Simulation summary

Task: estimate the optB88-vdW result for hexagonal CsIrSe2 (P63/mmc) (at the lattice parameters of CsIrS2).
Answer: calculated direct band gap 1.103 eV

Task: estimate the DFT-r2SCAN result for tetragonal TiNbZn2 (P4/mmm) (uniaxial ε_[100] = +2%, ε_⊥ = 0).
Answer: nearest-neighbor distance averaged over all atoms 2.788 angstrom, smallest first-neighbour distance of titanium 2.788 angstrom and distance from titanium to the furthest atom in its first coordination sphere 2.843 angstrom